Computed values

At the HSE06 on r2SCAN geometries level, an O atom (bonded to 3 In and 1 Zn; 3.64 Å from the defect) at interstitial H (charge +1; as a hydroxyl; nearest metals In at 2.5 Å, In at 2.5 Å, Ga at 2.5 Å, Ga at 2.5 Å and In at 2.9 Å) in amorphous oxide with a metal composition of In:Ga:Zn = 2:1:1 (remark: such values missed their lab check; a learned potential made the glass) shows a ¹⁷O C_Q of -2.38 MHz.
According to LAK on r2SCAN geometries, an O atom (bonded to 1 In and 2 Ga; 2.75 Å from the defect) at an O vacancy holding two H (charge 0; as two H on metals; the missing O was bonded to 3 Ga and 1 Zn; nearest metals Ga at 1.7 Å, Ga at 2.0 Å, Ga at 2.4 Å, Zn at 2.7 Å and Ga at 3.5 Å) in amorphous oxide with a metal composition of In:Ga:Zn = 1:4:1 (remark: such values missed their lab check; a learned potential made the glass) has a ¹⁷O C_Q of 3.47 MHz.
At the r2SCAN with semicore states level, an O atom (bonded to 1 In and 2 Ga at 1.82 to 2.52 Å) in a-InGaO (In:Ga = 1:5) (sample 5, generated by quenching, no defect introduced) (remark: such values missed their lab check; a learned potential made the glass; the sign means little, as η is near 1) shows a ¹⁷O C_Q of 5.62 MHz.
At the LAK on r2SCAN geometries level, an O atom (bonded to 1 Ga and 2 Zn at 1.85 to 1.92 Å) (the lower in coupling of 2 such) in amorphous In-Ga-Zn oxide (In:Ga:Zn = 1:3:6) (defect-free, quenched sample 6) (remark: such values missed their lab check; a learned potential made the glass) shows a ¹⁷O C_Q of 5.08 MHz.
At the HSE06 on r2SCAN geometries level, an O atom (bonded to 1 In, 1 Ga and 1 Zn; 3.19 Å from the defect) at an O vacancy holding two H (charge +2; as one H on metal and a hydroxyl; the missing O was bonded to 1 In, 1 Ga and 1 Zn; nearest metals Ga at 1.7 Å, In at 2.3 Å, Zn at 2.4 Å, In at 3.3 Å and Zn at 3.4 Å) in amorphous oxide with a metal composition of In:Ga:Zn = 2:1:2 (remark: such values missed their lab check; a learned potential made the glass) shows a ¹⁷O C_Q of 5.68 MHz.
According to HSE06 on r2SCAN geometries, an O atom (bonded to 1 In and 2 Ga; 3.03 Å from the defect) at interstitial H (charge -1; as H on metal; nearest metals Zn at 1.6 Å, Zn at 1.8 Å, In at 2.6 Å, Ga at 3.1 Å and Ga at 3.4 Å) in amorphous oxide with a metal composition of In:Ga:Zn = 2:3:1 (remark: such values missed their lab check; a learned potential made the glass; usually not the lowest form at this charge; includes a lasting rearrangement of the glass) has a ¹⁷O C_Q of 4.50 MHz.
According to HSE06 on r2SCAN geometries, an O atom (bonded to 2 In and 1 Ga; 1.93 Å from the defect) at interstitial H (charge -1; as a hydroxyl; nearest metals In at 2.5 Å, In at 2.7 Å, In at 2.8 Å, Ga at 2.8 Å and Ga at 2.9 Å) in amorphous oxide with a metal composition of In:Ga:Zn = 10:1:1 (remark: such values missed their lab check; a learned potential made the glass; it may ionize in a larger cell; metals trap two of the electrons, and in HSE06 such forms are almost never as stable as charge +1) has a ¹⁷O C_Q of 4.55 MHz.
According to LAK on r2SCAN geometries, an O atom (bonded to 2 In and 1 Ga; 1.63 Å from the defect) at interstitial H (charge +1; as a hydroxyl; nearest metals In at 2.6 Å, Ga at 2.7 Å, In at 2.7 Å, In at 2.8 Å and In at 2.8 Å) in amorphous oxide with a metal composition of In:Ga:Zn = 3:1:1 (remark: such values missed their lab check; a learned potential made the glass) has a ¹⁷O C_Q of 4.08 MHz.
According to DFT-r2SCAN, an O atom (bonded to 1 In and 2 Ga; 2.36 Å from the defect) at an O vacancy (charge +2; the missing O was bonded to 1 In and 2 Ga; nearest metals Ga at 1.7 Å, In at 2.4 Å, Ga at 2.9 Å, Ga at 3.0 Å and In at 3.4 Å) in amorphous oxide with a metal composition of In:Ga:Zn = 3:2:1 (remark: such values missed their lab check; a learned potential made the glass; includes a lasting rearrangement of the glass) has a ¹⁷O C_Q of 4.93 MHz and an EFG asymmetry parameter η of 0.57.
At the LAK on r2SCAN geometries level, an O atom (bonded to 1 In, 1 Ga and 1 Zn; 3.05 Å from the defect) at an O vacancy (charge 0; the missing O was bonded to 2 In and 1 Ga; nearest metals In at 1.6 Å, Ga at 1.7 Å, In at 2.4 Å, Zn at 3.3 Å and In at 3.6 Å) in amorphous oxide with a metal composition of In:Ga:Zn = 5:1:6 (remark: such values missed their lab check; a learned potential made the glass; it may ionize in a larger cell) shows a ¹⁷O C_Q of 3.97 MHz.
According to HSE06 on r2SCAN geometries, an O atom (bonded to 3 Ga; 2.83 Å from the defect) at an O vacancy holding two H (charge +2; as one H on metal and a hydroxyl; the missing O was bonded to 3 Ga; nearest metals Ga at 2.0 Å, Ga at 2.1 Å, Ga at 2.3 Å, Ga at 2.8 Å and Ga at 3.1 Å) in a-InGaO (In:Ga = 1:2) (remark: such values missed their lab check; a learned potential made the glass) has a ¹⁷O C_Q of 5.78 MHz.
At the LAK on r2SCAN geometries level, an O atom (bonded to 2 In and 2 Ga; to 2 In and 1 Ga without the defect; 2.59 Å from the defect) at interstitial H (charge -1; as H on metal; nearest metals Ga at 1.8 Å, In at 1.9 Å, Ga at 2.6 Å, In at 2.8 Å and Zn at 3.5 Å) in a-InGaZnO4 cooled at a rate of 3 × 10¹² K/s (remark: such values missed their lab check; a learned potential made the glass; usually not the lowest form at this charge; includes a lasting rearrangement of the glass) shows a ¹⁷O C_Q of -2.32 MHz.